Calculated properties

Calculations on ZrHf$_{2}$CN$_{2}$ (010) [Imm2] (slab thickness = 9.1 Å) with GGA-PBE yield a vacuum work function of 2.44 eV. Calculations on Nb2CN [P4/mmm] with GGA-PBEsol (remark: doubtful: it includes the strain energy of another functional's geometry) yield a NbC–NbN mixing energy (Fm$\bar{3}$m endmembers as reference) of -9.180 meV atom⁻¹.